Computed values

1. CH3CH(CH2)CH3 ligand dissociation on Al/Sc-terminated Al3Sc(111) (Al(CH3CH(CH2)CH3)Cl* → AlCl* + CH3CH(CH2)CH3*): optB88-vdW//rev-vdW-DF2 (remark: this method puts whole depositions too far uphill) reaction energy with each species adsorbed separately 0.47 eV
2. CHCHCCH(ads) → CHCHC(ads) + CH(ads) on Rh(111): rev-vdW-DF2 (remark: not checked against measurements) reaction energy with each species adsorbed separately -0.13 eV